Calculated properties

Calculations on Si-N bond breaking by HF (aqueous, SiO_xN_y cluster model Si(OSiH3)(NH2)2-NHSiH3) (3 further explicit waters, etchant at 1 mol/L, associative path) with ωB97M-V/SMD//B3LYP-D4 (remark: this method missed its lab check) yield a Gibbs energy of the fourth transition state relative to the separated reactants (H transfer, 25 °C) of -15.8 kJ/mol, a Gibbs energy of the fourth intermediate relative to the separated reactants (adduct, 25 °C) of -26.0 kJ/mol, a Gibbs energy of the fifth transition state relative to the separated reactants (Si-N breaks, 25 °C) of -19.7 kJ/mol and a Gibbs energy of the product complex relative to the separated reactants (25 °C) of -96.5 kJ/mol.